DFT results

Sb on Ga's site in zinc-blende GaP [F-43m] (charge -1, spin 1/2, about C3v symmetry, nucleus: P with 4 Ga at 2.36 to 2.37 Å, 6.65 Å from the atom with the most spin, mean of 3 alike) was studied in PBEsol on HSE06 geometries (remark: the isotropic part lacks core polarization; in a test radical the isotropic part was over 25% off the all-electron value), where its isotropic ³¹P hyperfine coupling a equals 30.7 MHz and its axial ³¹P hyperfine coupling b (A∥ = a + 2b) equals 1.76 MHz.

A P_Si-Mg_Si pair in β-trisilicon tetranitride [P6_3/m] (charge 0, spin 1/2, about C1 symmetry, nucleus: P with 4 N at 1.57 to 1.69 Å, part of the defect, 3.56 Å from the atom with the most spin) was studied in r2SCAN on HSE06 geometries (remark: the isotropic part lacks core polarization), where its isotropic ³¹P hyperfine coupling a equals -5.46 MHz and its axial ³¹P hyperfine coupling b (A∥ = a + 2b) equals 0.86 MHz.

A V_In-Si_In pair in zinc-blende indium monophosphide [F-43m] (charge -1, spin 1/2, about C1 symmetry, nucleus: P with 4 In at 2.56 to 2.60 Å, 4.05 Å from the atom with the most spin) was studied in PBEsol on HSE06 geometries (remark: the isotropic part lacks core polarization; in a test radical the isotropic part was over 25% off the all-electron value), where its isotropic ³¹P hyperfine coupling a equals 32.4 MHz and its axial ³¹P hyperfine coupling b (A∥ = a + 2b) equals 16.7 MHz.

A P_Si-Cl_C pair in 4H-carborundum [P6_3mc] (4H polytype, charge -1, spin 1/2, on the hexagonal site of C and the quasi-cubic site of Si, about C1 symmetry, nucleus: P with 3 C at 1.80 to 1.81 Å and 3 Si at 2.47 to 2.48 Å, part of the defect, 4.19 Å from the atom with the most spin) was studied in DD-PBE0 on HSE06 geometries (remark: rough, as it's sensitive to the k-mesh; the isotropic part lacks core polarization), where its isotropic ³¹P hyperfine coupling a equals 1.48 MHz and its axial ³¹P hyperfine coupling b (A∥ = a + 2b) equals 1.87 MHz.

A P_Si-P_Si pair in disilicon dinitride oxide [Cmc2_1] (charge +1, spin 1/2, about C1 symmetry, nucleus: P with 3 N at 1.66 to 1.67 Å, part of the defect and with the most spin) was studied in r2SCAN on HSE06 geometries (remark: this charge is never the stable one; the isotropic part lacks core polarization), where its isotropic ³¹P hyperfine coupling a equals 3543 MHz and its axial ³¹P hyperfine coupling b (A∥ = a + 2b) equals 172 MHz.

A P_Si-P_Si pair in zircon-type ZrSiO4 (charge +1, spin 1/2, about Cs symmetry, nucleus: P with 4 O at 1.53 to 1.55 Å, part of the defect, 3.02 Å from the atom with the most spin) was studied in PBEsol on HSE06 geometries (remark: this charge is never the stable one; the isotropic part lacks core polarization; in a test radical the isotropic part was over 25% off the all-electron value), where its isotropic ³¹P hyperfine coupling a equals 1.00 MHz and its axial ³¹P hyperfine coupling b (A∥ = a + 2b) equals 0.15 MHz.